DFT results

monoclinic As1 Ga3 In3 P2 Sb3 (No. 6) | DFT (PBEsol) | energy of mixing from InGaAsSb and InGaPSb in the Pm structure: 3.533 meV/atom